Calculated properties

CuInO2 [C2/m, monoclinic] was studied in PET-OMAD-S (machine-learned potential), where its polycrystalline shear modulus in the Voigt-Reuss-Hill approximation equals 32.43 GPa, its Young's modulus E in the Hill approximation equals 89.94 GPa, its polycrystalline Poisson's ratio ν (Hill average) equals 0.387, its longitudinal wave velocity of the polycrystalline aggregate equals 5.237 km s⁻¹, its transverse sound velocity vt of the polycrystalline aggregate equals 2.252 km s⁻¹ and its Debye temperature from elastic wave velocities equals 316.9 K.